Computed values

orthorhombic CsKMgPb in Ama2, orthorhombic by DFT (r2SCAN) → a 6.790 Å, b lattice parameter 9.053 Å, length of lattice vector c 11.70 Å, density 3.728 g/cm^3, average nearest-neighbour interatomic distance 3.390 Å
Ba2VO3H in Immm by hybrid DFT (HSE06) → a 3.877 Å, b lattice parameter 4.011 Å, length of lattice vector c 13.37 Å, density 5.985 g/cm^3, average nearest-neighbour interatomic distance 2.193 Å, shortest V–neighbor distance in the first coordination shell 1.938 Å
tetragonal Hf₄ZrCo₅ in P4/mmm, tetragonal by DFT (r2SCAN) → a 3.169 Å, length of lattice vector c 15.88 Å, density 11.46 g/cm^3, average nearest-neighbour interatomic distance 2.738 Å
hexagonal Zr₆GaP₂ in P6̄2m, hexagonal, +3% biaxial strain in the (0001) plane by DFT (r2SCAN) → a 7.479 Å, length of lattice vector c 3.722 Å, density 6.254 g/cm^3, average nearest-neighbour interatomic distance 2.795 Å, shortest Ga–neighbor distance in the first coordination shell 2.692 Å, largest Ga–ligand distance in the first coordination shell 3.090 Å